DFT (r2SCAN) gives Sn4NbTi in I4/mcm an imaginary part of the interband dielectric function at 0.5 eV of 47, an imaginary part of the interband dielectric function at 0.75 eV of 50, an imaginary part of the interband dielectric function at 1 eV of 42, an imaginary part of the interband dielectric function at 1.25 eV of 31, an imaginary part of the interband dielectric function at 1.5 eV of 25 and an imaginary part of the interband dielectric function at 2 eV of 17.
r2SCAN+rVV10 predicts that InPd3Sb8 in R-3 has an imaginary part of the interband dielectric function at 0.5 eV of 38, an imaginary part of the interband dielectric function at 0.75 eV of 29, an imaginary part of the interband dielectric function at 1 eV of 40, an imaginary part of the interband dielectric function at 1.25 eV of 39, an imaginary part of the interband dielectric function at 1.5 eV of 36 and an imaginary part of the interband dielectric function at 2 eV of 33.
DFT (r2SCAN) predicts that Zr12AuAl3 in P4/mmm has an imaginary part of the interband dielectric function at 3 eV of 14 and an imaginary part of the interband dielectric function at 5 eV of 6.4.
DFT (r2SCAN) predicts that Mg3PdIn3Ge2 in P-62m has an imaginary part of the interband dielectric function at 3 eV of 21 and an imaginary part of the interband dielectric function at 5 eV of 5.2.
DFT (r2SCAN) gives Zr2ScMgN4 in Imma an imaginary part of the interband dielectric function at 0.5 eV of 1.7, an imaginary part of the interband dielectric function at 0.75 eV of 0.48, an imaginary part of the interband dielectric function at 1 eV of 0.42, an imaginary part of the interband dielectric function at 1.25 eV of 1.1, an imaginary part of the interband dielectric function at 1.5 eV of 0.98 and an imaginary part of the interband dielectric function at 2 eV of 0.29.
DFT (r2SCAN) gives CoPTe in Pmn21 an imaginary part of the interband dielectric function at 0.5 eV of 0.29, an imaginary part of the interband dielectric function at 0.75 eV of 0.27, an imaginary part of the interband dielectric function at 1 eV of 2.3, an imaginary part of the interband dielectric function at 1.25 eV of 7.9, an imaginary part of the interband dielectric function at 1.5 eV of 18 and an imaginary part of the interband dielectric function at 2 eV of 23.
DFT (r2SCAN) predicts that PtRu2Ta3 in Pmma has an imaginary part of the interband dielectric function at 3 eV of 21 and an imaginary part of the interband dielectric function at 5 eV of 14.
DFT (r2SCAN) predicts that HfZrMo in I4mm has an imaginary part of the interband dielectric function at 3 eV of 20 and an imaginary part of the interband dielectric function at 5 eV of 11.
DFT (r2SCAN) predicts that Mo3W2Nb3 in Immm has an imaginary part of the interband dielectric function at 0.5 eV of 40, an imaginary part of the interband dielectric function at 0.75 eV of 35, an imaginary part of the interband dielectric function at 1 eV of 35, an imaginary part of the interband dielectric function at 1.25 eV of 36, an imaginary part of the interband dielectric function at 1.5 eV of 31 and an imaginary part of the interband dielectric function at 2 eV of 25.
r2SCAN+rVV10 gives Zr2RbSe6 in Immm an imaginary part of the interband dielectric function at 3 eV of 3.9 and an imaginary part of the interband dielectric function at 5 eV of 8.7.
DFT (r2SCAN) gives Al2ScLa in P4/mmm an imaginary part of the interband dielectric function at 3 eV of 13 and an imaginary part of the interband dielectric function at 5 eV of 5.2.
r2SCAN+rVV10 predicts that HgIn2Bi in Fm-3m has an imaginary part of the interband dielectric function at 0.5 eV of 101, an imaginary part of the interband dielectric function at 0.75 eV of 41, an imaginary part of the interband dielectric function at 1 eV of 17, an imaginary part of the interband dielectric function at 1.25 eV of 15, an imaginary part of the interband dielectric function at 1.5 eV of 20 and an imaginary part of the interband dielectric function at 2 eV of 49.
DFT (r2SCAN) gives Sn3In2Mg2 in Cmmm an imaginary part of the interband dielectric function at 0.5 eV of 190, an imaginary part of the interband dielectric function at 0.75 eV of 111, an imaginary part of the interband dielectric function at 1 eV of 60, an imaginary part of the interband dielectric function at 1.25 eV of 46, an imaginary part of the interband dielectric function at 1.5 eV of 35 and an imaginary part of the interband dielectric function at 2 eV of 23.
DFT (r2SCAN) gives Ir4Cu3CaO12 in Im-3 an imaginary part of the interband dielectric function at 3 eV of 6.9 and an imaginary part of the interband dielectric function at 5 eV of 5.3.
r2SCAN+rVV10 gives WNbTe4 in Cm an imaginary part of the interband dielectric function at 0.5 eV of 18, an imaginary part of the interband dielectric function at 0.75 eV of 17, an imaginary part of the interband dielectric function at 1 eV of 18, an imaginary part of the interband dielectric function at 1.25 eV of 13, an imaginary part of the interband dielectric function at 1.5 eV of 11 and an imaginary part of the interband dielectric function at 2 eV of 9.3.
DFT (r2SCAN) predicts that Rh2Sr2P in C2/c has an imaginary part of the interband dielectric function at 0.5 eV of 22, an imaginary part of the interband dielectric function at 0.75 eV of 28, an imaginary part of the interband dielectric function at 1 eV of 34, an imaginary part of the interband dielectric function at 1.25 eV of 24, an imaginary part of the interband dielectric function at 1.5 eV of 16 and an imaginary part of the interband dielectric function at 2 eV of 18.